Measurements on the interface of SiC with Ga2O3 (amorphous) find a valence band offset of 2.8 eV (SiC's edge is the higher, amorphous Ga2O3 with 6H-SiC, by PVD, XPS Kraut method) and a conduction band offset of 0.89 eV (SiC's edge is the higher, amorphous Ga2O3 with 6H-SiC, by PVD, XPS Kraut method). the F-43m SiC(110)/C2/m Ga2O3(100) interface was studied in r²SCAN+rVV10 with HSE06 band edges, where its hole barrier from SiC into Ga2O3 equals 3.04 eV and its electron barrier from Ga2O3 into SiC equals 1.10 eV. F-43m AlP(110) on I-42d CuGaS2(110) was studied in r²SCAN+rVV10 with dielectric-dependent hybrid r²SCAN band edges, where its hole barrier from AlP into CuGaS2 equals -0.25 eV. P-4m2 InGaP2(112) [zincblende (110)] on I-42d MgGeAs2(110) was studied in r²SCAN+rVV10 (remark: not checked against measurements), where its hole barrier from InGaP2 into MgGeAs2 equals 0.00 eV and its electron barrier from MgGeAs2 into InGaP2 equals 0.16 eV. the R-3m LaCuO2(01-12)/I-42m Cu2CdGeSe4(001) interface was studied in r²SCAN+rVV10 with HSE06 band edges, where its hole barrier from LaCuO2 into Cu2CdGeSe4 equals -1.16 eV and its electron barrier from Cu2CdGeSe4 into LaCuO2 equals 1.83 eV. the F-43m CuI(110)/F-43m CdSe(110) interface, lattice match 2 was studied in r²SCAN+rVV10 with dielectric-dependent hybrid r²SCAN band edges (remark: this method missed its lab check), where its hole barrier from CuI into CdSe equals 0.75 eV and its electron barrier from CdSe into CuI equals 1.93 eV. Within r²SCAN+rVV10 with HSE06 band edges, the I-42d AgInTe2(110)/Pnma YF3(111) interface is found to have a hole barrier from AgInTe2 into YF3 of 5.74 eV and an electron barrier from YF3 into AgInTe2 of -3.78 eV. the C2/c Y2MoO6(010)/C2/c GdNbO4(010) interface was studied in r²SCAN+rVV10 with HSE06 band edges (remark: 4f levels left out), where its hole barrier from Y2MoO6 into GdNbO4 equals 0.29 eV and its electron barrier from GdNbO4 into Y2MoO6 equals -1.56 eV. Within r²SCAN+rVV10 with HSE06 band edges, the Pmc21 ScAlN2(010) [wurtzite (10-10)]/Pm-3m CsCl(110) interface is found to have a hole barrier from ScAlN2 into CsCl of 4.15 eV and an electron barrier from CsCl into ScAlN2 of 1.77 eV.